First-principles data

orthorhombic CaIrGe$_2$ [Immm], face: (0 0 1), rich: Ca by r²SCAN → surface formation energy of the most stable termination of the (001) facet at the upper limit of the calcium chemical potential 0.73 J/m^2